At the r²SCAN+rVV10 level, SiMeCl3 adsorbed on amorphous HfO2 with 6.7 OH per nm² (molecular adsorption, coverage 0.84 nm⁻²) (remark: one small patch, and a learned potential made the glass; at best metastable, as a reacted form is lower in r2SCAN+rVV10; a bond of the surface opens) shows a net Bader charge on the adsorbate of 0.05 e and a vacuum level shift on adsorption of 0.50 eV.
According to rev-vdW-DF2, Ir(cyclo[C(CH2)CHCHCHCH])(chd) adsorbed on Ir(211) (chd: 1,3-cyclohexadiene) (remark: a pose with a barely broken bond is lower; some starts fell apart, so it may be short-lived) has a net Bader charge on the adsorbate of -0.28 e, a work function change on adsorption (one adsorbate per 1.82 nm²) of -1.03 eV and a highest harmonic wavenumber of the adsorbate of 3095 cm-1.
At the rev-vdW-DF2 level, cyclo[CH(SiH)CHCHCHCH] on Ru/Si-terminated CsCl-type RuSi(110) shows a net Bader charge on the adsorbate of 0.02 e, a work function change on adsorption (one adsorbate per 0.97 nm²) of -0.81 eV and a highest harmonic wavenumber of the adsorbate of 3101 cm-1.
According to rev-vdW-DF2, CH<sub>3</sub>OH* on CO-precovered Rh(111), 9.9 CO nm⁻² (1.01 nm² of surface per periodic cell) has a net Bader charge on the adsorbate of 0.13 e, a work function change on adsorption of -0.59 eV and a highest harmonic wavenumber of the adsorbate of 3495 cm-1.